Simulation summary

Formula; Symmetry; Case; Method; Remark; Net magnetic moment [μB/atom]; experimental value
SrTiF5; C2/c; -; AM05; -; 0.14; -
WPt2Co; Cmmm; -; optB88-vdW; -; 0.55; -
MgMn3Se3Te; P3m1; -; LDA; not the ground state; 1.83; -
karelianite (V2O3); -; (10-10) in-plane biaxial strain of -3%; PBEsol+SOC; -; 0.42; -
HfCo5; Cmmm; -; PBEsol+SOC; -; 0.94; -
Ni2GeO4; Fd-3m; +2% biaxial strain in the (001) plane; optB86b-vdW; -; 0.57; -
Ni4Cu3; R3; -; LDA; -; 0.18; -
NiO; R-3m; -; GGA-PBEsol; -; 0.00; -
Zr2VTa; R-3m; -; GGA-PBEsol; not the ground state; 0.00; -
Ag3PdNi; P2/m; at 8 GPa; LDA; -; 0.00; -
Sc2Co3Pt; R-3m; -; HSE06; -; 0.59; -
Fe2C; I4/mcm; -; SOGGA; -; 1.05; Fe2C (ε): saturation moment per atom = 1.15 μB
Heusler MnRh2Sn; Fm-3m; -; PBEsol+SOC; -; 1.17; saturation moment per atom = 0.775 μB (L21, spontaneous magnetisation at 4.2 or 5 K)
chalcopyrite AgFeSe2; I-42d; -; LDA; -; 0.00; -
VZrCrRu; P4mm; -; rev-vdW-DF2; -; 0.13; -
Fe2Co; P-3m1; (0001) in-plane biaxial strain of +1.5%; HSE06; -; 2.51; -
FeCo2PdN; P4/mmm; sheared by +3.38% between the [110] and [001] axes; GGA-PBEsol; -; 1.19; -
Mg2NiO3; Immm; -1% [100] uniaxial strain; r²SCAN; -; 0.00; -
VSnS2Se2; P-3m1; +2% biaxial strain parallel to (0001), zero out-of-plane strain; HSEsol; -; 0.17; -
CoCuCrS4; P222; -; N12-SX; -; 0.29; -
Mn2FeSi; P4/mmm; lattice fixed to that of Mn2FeZn; PBEsol+SOC; -; 1.19; -
Sr2Fe2OS2Cl2; I4/mmm; -1% [001] uniaxial strain; optB86b-vdW; -; 0.89; -
NiGaO3; P63/mmc; +1% biaxial strain in the (11-20) plane; GGA-PBEsol; -; 0.20; -
CdMnCr4Se8; F-43m; -; mBEEF; -; 1.21; -
Mn2PtSn; F-43m; -; r²SCAN; not the ground state; 2.12; -
FeSb2; I4/mcm; -; r²SCAN; -; 0.88; -
BaMnZnF6; P312; -; HSE06; -; 0.56; -
Cd2MnS3; P63mc; +3% biaxial strain in the (11-20) plane, other dimensions held; r²SCAN+rVV10; not the ground state; 0.83; -
LiOsCl6; P-1; -; r²SCAN; -; 0.00; -
La6GaFeO2; Fm-3m; -; LDA+U; not the ground state; 0.37; -
Fr2MoCuI6; Fm-3m; at 0.5 GPa; PBE0; not the ground state; 0.30; -
Mn2AlB2 MAB phase; Cmmm; +2% [100] uniaxial strain; r²SCAN+rVV10; -; 0.18; -